Formula, System, Theory, Remark, Parent-crystal ΔE vs. bulk monoclinic (P21/c) [meV per cation]
Pca2_1 Hf0.5Zr0.5O2 (011) slab in vacuum (8 cation layers), "polar axis c, Hf and Zr in alternate planes, 1×2 cell, with 3 × (OH⁻ added on the positive face and H⁺ added on the negative face) per 75 Å² cell", r2SCAN on r2SCAN+rVV10 geometries, not checked against measurements, 54.6
freestanding (112)-oriented tetragonal HfO2 (P42/nmc) thin film with a thickness of 8 cation layers, "indexed on a 3.6 × 3.6 × 5.2 Å cell, with 1 HCl taken up on each face per 36 Å² cell", r2SCAN on r2SCAN+rVV10 geometries, not checked against measurements, 147.5
freestanding (101)-oriented tetragonal ZrO2 (P42/nmc) thin film with a thickness of 8 cation layers, "indexed on a 3.6 × 3.6 × 5.2 Å cell, with 4 × (O replaced by 2 F) on each face per 45 Å² cell", PBEsol on r2SCAN+rVV10 geometries, not checked against measurements, 78.7